Simulation summary

r²SCAN with a full core hole gives an O atom (neighbours Ga at 1.87 Å (which has 5 O), In at 2.07 Å (6 O), In at 2.07 Å (5 O)) in amorphous indium-gallium oxide (2:1 In:Ga) (quenched, defect-free, sample ID 8, 1 eV broadening applied, energy calibrant: measured ZnO peak) (remark: such values missed their lab check; a learned potential made the glass) a photon energy at which the O K-edge absorption cross section first reaches 0.25 Mb of 532.17 eV, an absorption-weighted mean photon energy ⟨E⟩ at the O K edge from 528 to 548 eV of 538.89 eV, an oxygen K-edge absorption peak energy (1st of 3 peaks) of 534.0 eV, a hν at the 2nd of 3 O K-edge absorption maxima of 540.8 eV and an energy of the 3rd of 3 absorption maxima at the oxygen K edge of 544.9 eV.
ωB97M-V//ωB97X-D3(BJ) gives the gas-phase ligand exchange WH3Br2 + AlH3 → WH4Br + AlH2Br (remark: not checked against measurements; strong spin-orbit coupling is left out) a 298 K reaction enthalpy of -6.9 kJ/mol, a ΔG_rxn (100 °C, 1 bar) of -14.4 kJ/mol, a ΔG_rxn (200 °C, 1 bar) of -16.7 kJ/mol, a ΔG_rxn (300 °C, 1 bar) of -19.2 kJ/mol and a ΔG_rxn (400 °C, 1 bar) of -21.7 kJ/mol.
r²SCAN+rVV10//rev-vdW-DF2 gives MoCp(NO) adsorbed on Mo(111) (remark: the same calculation in rev-vdW-DF2 missed its lab check; some starts fell apart, so it may be short-lived) an energy of formation from Mo(s), CH₄(g), NH₃(g), H₂O(g) and H₂(g) of 5.33 eV.
HSE06 gives a pair made of a N-for-O substitution and a Zn-for-Al substitution in α-Al₂O₃ (space group R3̄c) (charge 0, spin 1, about C1 symmetry, nucleus: Al with 5 O at 1.84 to 1.97 Å and 1 N at 1.90 Å, 1.9 Å from the atom with the most spin) a quadrupole coupling constant C_Q(²⁷Al) of -4.46 MHz, an EFG asymmetry (V_xx − V_yy)/V_zz of 0.35, a N↑ − N↓ in the atom's Voronoi cell of -0.004 electrons, a s-orbital spin population in the atom's PAW sphere of -0.005 electrons, a spin-up minus spin-down p occupation in the atom's PAW sphere of -0.007 electrons and a d contribution to the site's PAW-sphere spin magnetisation of 0.001 electrons.
TASK gives Cu on Ga's site near the interface of amorphous Al2O3 on amorphous InGa3Zn2O8 (0.4 Å into the amorphous InGa3Zn2O8 from interface 1, at a site bonded to 4 O) (remark: one site in one model; the glass itself may hold the carrier; not converged with the cell's size) a thermodynamic transition level ε(-1/-2) relative to the valence band maximum of amorphous InGa₃Zn₂O₈ of 2.44 eV.
rev-vdW-DF2 gives the transition state for diffusion of O into the TiN(100) surface (O coverage 1.4 × 10¹⁴ cm⁻², lowest-energy adsorption site ↔ lowest-energy subsurface site no deeper than 2.15 Å) a height of O relative to the top atomic plane of the clean surface of 0.24 angstrom, an O–N nearest-neighbour distance of 1.50 angstrom, an O–Ti nearest-neighbour distance of 2.09 angstrom and an O Bader charge of -0.98 e.
HISS gives interstitial H in amorphous Ga-Zn-O with an Ga/Zn atomic ratio of 1/5 (remark: a learned potential made the glass; not checked against measurements) a s.d. across samples of the charge transition level (CTL) for +1/-1 (each charge at its own lowest-energy site, hydride-only data for charge -1) of 0.17 eV.
RPBE on r²SCAN geometries predicts that a substitutional Os dopant in Au (space group Fm3̄m) has a magnetic moment on the Os atom of 0 μ_B.
PBEsol on r²SCAN geometries gives an Au-for-Al substitution in Nb-Al compound NbAl₃ (space group I4/mmm) (most stable of the symmetry-inequivalent sites, chemical-potential limits from the pure elements or the onset of spontaneous vacancies, other compounds neglected) (remark: not checked against measurements) a solution energy of Au under Nb-rich conditions, relative to bulk Au of -0.45 eV and a solution energy of Au under Al-rich conditions, relative to bulk Au of 0.12 eV.
r²SCAN+rVV10 predicts that SiH₃(NiPr₂) adsorbed at the bare (111) facet of Cu₂O (intact molecule, surface coverage 0.81 nm^-2) (remark: not checked against measurements; at best metastable, as a reacted form is lower in r2SCAN+rVV10) has an adsorption energy (negative if bound) of -1.40 eV.
rev-vdW-DF2 predicts that the band of the bend of OH bonded to Hf (one mode per cell) at the reacting site before the step O-H* + SiCl4 → O-SiCl3* + HCl on hydroxylated m-HfO₂(1̄11) with 2.3 terminal and 2.3 bridging OH groups per nm² (1.3 nm² surface cell) (remark: not checked against measurements) has an IR intensity per cell with the field normal to the surface of 21 km/mol.
LAK on r²SCAN geometries gives an O atom (bonded to 1 In and 3 Zn; 2.61 Å from the defect) at an O vacancy (charge 0; the missing O was bonded to 1 Ga and 3 Zn; nearest metals Zn at 1.4 Å, Ga at 1.6 Å, Zn at 2.4 Å, Zn at 2.6 Å and Zn at 3.3 Å) in amorphous mixed oxide of indium, gallium and zinc in the atomic proportions 1:3:6 (remark: such values missed their lab check; a learned potential made the glass; includes a lasting rearrangement of the glass) a ¹⁷O quadrupolar coupling constant C_Q of 2.36 MHz.
harmonic transition-state theory on r²SCAN+rVV10//rev-vdW-DF2 gives the reaction Al(CH3CH(CH2)CH3)3Cl* + RuCl3* → Al(CH3CH(CH2)CH3)2Cl* + Ru(CH3CH(CH2)CH3)Cl3* on Al/Ru-terminated RuAl(110) (remark: the same calculation in rev-vdW-DF2 missed its lab check on barriers; the slab's lower magnetic state isn't used) a 200 °C forward rate constant per site at unit coverages, log10(k/s⁻¹) of 6.1, a 300 °C forward rate constant per site at unit coverages, log10(k/s⁻¹) of 7.2, a 400 °C forward rate constant per site at unit coverages, log10(k/s⁻¹) of 7.9 and a log10 of the reverse rate constant in s⁻¹ at 300 °C, per site at unit coverages of -9.4.
a mean-field microkinetic model on r²SCAN+rVV10//rev-vdW-DF2 (worse than guessing on published processes) predicts that thermal ALD of TaSi2 on Si-terminated TaSi2(10-12) from TaH3Cp2, then SiH3N(CH3)2 (doses: 10 Pa for 2 s then 100 Pa for 10 s, with 5 s purges) (remark: this model missed its lab check; the model has no sink for the precursor's carbon, so any that stays limits growth; saturation is unsure, as dense layers rebuild the surface; no growth of TaSi2, with solid TaC favoured; that may be false, as this functional puts deposition too far uphill) has a net Si loading per cycle at T = 100 °C of 0.00 atoms/nm² and a net Ta loading per cycle at T = 100 °C of 0.00 atoms/nm².
LAK with a full core hole on r²SCAN geometries predicts that an O atom (neighbours In at 2.09 Å (which has 6 O), In at 2.16 Å (5 O), In at 2.18 Å (5 O), In at 2.26 Å (7 O)) in amorphous In-Ga-Zn oxide (In:Ga:Zn = 4:1:1) (defect-free, quenched sample 7, rearranged to a lower form, 1 eV broadening, energy scale calibrated to ZnO's measured peak) (remark: not checked against measurements; a learned potential made the glass) has a X-ray absorption cross-section σ at O K-edge peak 1 of 2 of 0.83 Mb and a peak absorption cross section at the oxygen K edge (2nd peak out of 2) of 1.12 Mb.
HSE06 gives an Ag-for-Ge substitution in tetragonal GeO₂ (spin magnetic moments of 0 and 1 μB in charge states +1 and 0, respectively, metastable in charge state +1) (remark: from an extrapolated curve; such barriers missed their lab check, and real ones can be far lower) a classical barrier for electron capture at charge state +1 (configuration-coordinate diagram) of 1.08 eV.